Pd3S (Cmcm), Ag substituting for Pd (9-fold site), 1 in 24 by DFT-PBEsol => energy of substitution 0.28 eV
Y2CoNiB2N2 (P-4m2), Mn_Co defect, on 1 of 4 sublattice sites by DFT-PBEsol => energy of substitution 0.55 eV
ferroelectric LiTaO3 (R3c), Sc substituting for Li, 1 in 8 by DFT-PBEsol => energy of substitution -0.25 eV
orthorhombic bismuth orthovanadate(010) surface, 11.9 Å thick film by DFT-HSE06 => calculated lowest direct bandgap 4.018 eV
TaNi2Al5 (I4/mmm), W_Ta defect, on 1 of 5 sublattice sites by DFT-HSE06 (remark: doubtful: it includes the strain energy of another functional's geometry) => energy of substitution 1.32 eV
orthorhombic AgCNS (Pnnm), Pb substituting for Ag, 1 in 8 by DFT-PBEsol => total magnetic moment per cell 1 μ_B, largest on-site spin moment 0.134 μ_B
TaNiSi (P-62m), neutral V_Ni defect, relative to the pure elements, supercell of 27 atoms by r2SCAN+rVV10 => defect formation energy 2.26 eV
Fe3Pt2Ni5 (P2/m) by DFT-PBEsol => net magnetization 1.18 Bohr magnetons per atom
HfPd2Sn, (110) film, ~9 Å thick by rMS-RPBEl => WF 4.06 eV
Pb3Sn2S4Se (I4mm), Sb_Sn defect (next to 2 S and 4 Se), on 1 of 10 sublattice sites by DFT-HSE06 (remark: doubtful: the k-points may have missed a band edge, or a crossing of bands) => calculated width of the largest electronic gap close to EF 0.328 eV
MgZn5O6 (Pm) by HSEsol => calculated width of the largest electronic gap close to EF 2.612 eV, calculated E_LUMO − E_HOMO 2.612 eV
ordered InP0.875As0.125 (Pmmm), Ge_In defect (site 1 of 4), on 1 of 16 sublattice sites by DFT-PBEsol => density of states within about 0.4 eV of the Fermi energy 0.466 states/eV per atom